First-principles data

## trigonal Rb2NaRhBr6 (P-3m1), V_Br[0] defect, 30-atom simulation cell
r2SCAN+rVV10 results
total magnetization of the cell: 1 μ_B
largest single-site spin moment (m_max): 0.725 μ_B

## chalcopyrite cadmium germanium diphosphide (I-42d), vanadium at the Cd position, with 25% vanadium
WC results
total magnetization of the cell: 3 μ_B
largest single-site spin moment (m_max): 1.988 μ_B

## Ta3NbO10 (P1), neutral Ta vacancy (site 1 of 3), 28-atom cell
r2SCAN results
total magnetization of the cell: 1 μ_B
largest single-site spin moment (m_max): 0.429 μ_B

## orthorhombic Cd5ZnSTe5 (Pmm2), V_Cd[0] defect (site 2 of 5), 24-atom simulation cell
PBEsol results
remark: doubtful
total magnetization of the cell: 0.269 μ_B
largest single-site spin moment (m_max): 0.033 μ_B

## monoclinic TaOCl2Br (C2/m), Te_Cl defect (2-fold site), sublattice concentration 1/12
optPBE-vdW results
total magnetization of the cell: 1.002 μ_B
largest single-site spin moment (m_max): 0.465 μ_B

## copper trifluoride (CuF3), O_F defect in a sheet, sublattice concentration 1/24
r2SCAN+D4 results
total magnetization of the cell: 17 μ_B
largest single-site spin moment (m_max): 1.319 μ_B

## orthorhombic K2CuP (Cmcm), V_K[0] defect, 32-atom simulation cell
r2SCAN results
total magnetization of the cell: 1 μ_B
largest single-site spin moment (m_max): 0.054 μ_B

## fluorite plutonia, O_i[0] defect, 24-atom simulation cell
HSE06 results
total magnetization of the cell: 30 μ_B
largest single-site spin moment (m_max): 3.728 μ_B